| Crystal | Symmetry | Theory | Result |
|---|---|---|---|
| CuMgCoF6 | #15 | r2SCAN+U | Cu 3d orbital occupancy per atom 9.1; barycentre of the filled part of the Cu 3d band referenced to the valence band edge Ev -2.12 eV; Co 3d orbital occupancy per atom 7.1; barycentre of the filled part of the Co 3d band referenced to the valence band edge Ev -2.48 eV; F 2p orbital occupancy per atom 5.8; barycentre of the filled part of the F 2p band referenced to the valence band edge Ev -4.31 eV |
| BiCr(PO4)2 | #164 | r2SCAN+U | Bi 6s orbital occupancy per atom 1.9; barycentre of the filled part of the Bi 6s band referenced to the valence band edge Ev -8.79 eV; Bi 6p orbital occupancy per atom 1.1; barycentre of the filled part of the Bi 6p band referenced to the valence band edge Ev -4.20 eV; Cr 3d orbital occupancy per atom 4.0; barycentre of the filled part of the Cr 3d band referenced to the valence band edge Ev -2.33 eV |
| Rb2CaCeS4 | #10 | r2SCAN+rVV10 | Rb 4p orbital occupancy per atom 6.0; barycentre of the filled part of the Rb 4p band referenced to the valence band edge Ev -10.06 eV; Ce 5d orbital occupancy per atom 2.1; Ce 4f orbital occupancy per atom 1.0; barycentre of the filled part of the Ce 4f band referenced to the valence band edge Ev -0.67 eV; S 3p orbital occupancy per atom 5.0 |
| Ti4RhIn3 | #123 | r2SCAN meta-GGA | In 5p orbital occupancy per atom 2.5; occupied In 5p band center relative to the Fermi level -3.17 eV |
| tapiolite-(Mn) (manganese tantalate) | - | r2SCAN+U | Mn 3d orbital occupancy per atom 5.1; barycentre of the filled part of the Mn 3d band referenced to the valence band edge Ev -2.27 eV; Ta 5d orbital occupancy per atom 2.3; barycentre of the filled part of the Ta 5d band referenced to the valence band edge Ev -5.14 eV; O 2p orbital occupancy per atom 5.0; barycentre of the filled part of the O 2p band referenced to the valence band edge Ev -3.81 eV |
| Y2Ni3RuGe4 | #115 | r2SCAN meta-GGA | Ge 4s orbital occupancy per atom 1.4; occupied Ge 4s band center relative to the Fermi level -9.35 eV; Ge 4p orbital occupancy per atom 3.0; occupied Ge 4p band center relative to the Fermi level -3.71 eV |
| Zn3Fe2(SeO3)6 | P21/c | r2SCAN+U | O 2p orbital occupancy per atom 5.0; barycentre of the filled part of the O 2p band referenced to the valence band edge Ev -2.94 eV |
| V2CAs | #194 | r2SCAN meta-GGA | As 4p orbital occupancy per atom 3.6; occupied As 4p band center relative to the Fermi level -4.30 eV |
| SrPd2Sb | #33 | r2SCAN meta-GGA | Pd 4d orbital occupancy per atom 9.5; occupied Pd 4d band center relative to the Fermi level -3.01 eV; Sb 5s orbital occupancy per atom 1.6; occupied Sb 5s band center relative to the Fermi level -10.09 eV; Sb 5p orbital occupancy per atom 3.8; occupied Sb 5p band center relative to the Fermi level -3.44 eV |
| YScSb | #139 | r2SCAN+rVV10 | Sb 5p orbital occupancy per atom 3.9; occupied Sb 5p band center relative to the Fermi level -3.33 eV |
| Y2MgPd3 | #164 | r2SCAN meta-GGA | Y 4d orbital occupancy per atom 2.1; occupied Y 4d band center relative to the Fermi level -2.54 eV; Pd 4d orbital occupancy per atom 9.4; occupied Pd 4d band center relative to the Fermi level -3.30 eV |
| HfFeRuSn | #216 | r2SCAN meta-GGA | Hf 5d orbital occupancy per atom 3.1; barycentre of the filled part of the Hf 5d band referenced to the valence band edge Ev -3.14 eV; Fe 3d orbital occupancy per atom 7.0; barycentre of the filled part of the Fe 3d band referenced to the valence band edge Ev -1.85 eV; Ru 4d orbital occupancy per atom 7.5; barycentre of the filled part of the Ru 4d band referenced to the valence band edge Ev -2.90 eV |
| HgInCl | I4/mmm | r2SCAN+rVV10 | Hg 5d orbital occupancy per atom 10; occupied Hg 5d band center relative to the Fermi level -7.32 eV; In 5s orbital occupancy per atom 1.8; occupied In 5s band center relative to the Fermi level -4.03 eV; In 5p orbital occupancy per atom 1.1; Cl 3p orbital occupancy per atom 5.4 |
| Ba3Fe2InO9 | P-3m1 | r2SCAN+U | In 5p orbital occupancy per atom 0.7; occupied In 5p band center relative to the Fermi level -3.94 eV; O 2p orbital occupancy per atom 5.1; occupied O 2p band center relative to the Fermi level -1.96 eV |
| Cs2NbAtBr5 | #42 | r2SCAN+rVV10 | Cs 5p orbital occupancy per atom 6.0; barycentre of the filled part of the Cs 5p band referenced to the valence band edge Ev -8.20 eV; Nb 4d orbital occupancy per atom 3.7; At 6p orbital occupancy per atom 5.4; barycentre of the filled part of the At 6p band referenced to the valence band edge Ev -1.83 eV; Br 4p orbital occupancy per atom 5.4 |
| Tl3YBi2Se6 | #12 | r2SCAN+rVV10 | Tl 6s orbital occupancy per atom 1.9; barycentre of the filled part of the Tl 6s band referenced to the valence band edge Ev -4.68 eV; Tl 6p orbital occupancy per atom 1.0; Y 4d orbital occupancy per atom 1.7; Bi 6s orbital occupancy per atom 2.0; barycentre of the filled part of the Bi 6s band referenced to the valence band edge Ev -10.42 eV |
| YCoB4 | #139 | r2SCAN meta-GGA | Y 4d orbital occupancy per atom 1.9; occupied Y 4d band center relative to the Fermi level -3.78 eV; Co 3d orbital occupancy per atom 7.7; occupied Co 3d band center relative to the Fermi level -1.92 eV; B 2p orbital occupancy per atom 2.5; occupied B 2p band center relative to the Fermi level -4.52 eV |
| Cs3Rb4KF8 | R-3m | r2SCAN meta-GGA | F 2p orbital occupancy per atom 5.8; barycentre of the filled part of the F 2p band referenced to the valence band edge Ev -0.47 eV |
| ScCuGa | #194 | r2SCAN meta-GGA | Sc 3d orbital occupancy per atom 1.8; occupied Sc 3d band center relative to the Fermi level -2.06 eV; Cu 3d orbital occupancy per atom 9.7; occupied Cu 3d band center relative to the Fermi level -3.45 eV; Ga 4s orbital occupancy per atom 1.3; occupied Ga 4s band center relative to the Fermi level -6.74 eV |
| LaInTe2 | Amm2 | r2SCAN+rVV10 | La 5d orbital occupancy per atom 2.0; La 4f orbital occupancy per atom 0.2; barycentre of the filled part of the La 4f band referenced to the valence band edge Ev -1.99 eV; In 5s orbital occupancy per atom 1.4; barycentre of the filled part of the In 5s band referenced to the valence band edge Ev -4.93 eV; In 5p orbital occupancy per atom 1.6 |
| CoGaAl2 | #63 | r2SCAN meta-GGA | Al 3p orbital occupancy per atom 2.2; occupied Al 3p band center relative to the Fermi level -4.46 eV |
| Rb2KTlCl6 | #14 | r2SCAN+rVV10 | Rb 4p orbital occupancy per atom 6.0; barycentre of the filled part of the Rb 4p band referenced to the valence band edge Ev -8.14 eV; K 3p orbital occupancy per atom 6.0; barycentre of the filled part of the K 3p band referenced to the valence band edge Ev -10.91 eV; Tl 6s orbital occupancy per atom 1.0; barycentre of the filled part of the Tl 6s band referenced to the valence band edge Ev -5.26 eV |
| cubic potassium metaantimonate | - | r2SCAN meta-GGA | O 2p orbital occupancy per atom 5.1; barycentre of the filled part of the O 2p band referenced to the valence band edge Ev -1.88 eV |
| WRuRhPt | #47 | r2SCAN meta-GGA | W 5d orbital occupancy per atom 4.7; occupied W 5d band center relative to the Fermi level -3.88 eV; Ru 4d orbital occupancy per atom 7.3; occupied Ru 4d band center relative to the Fermi level -3.16 eV; Rh 4d orbital occupancy per atom 8.2; occupied Rh 4d band center relative to the Fermi level -3.54 eV |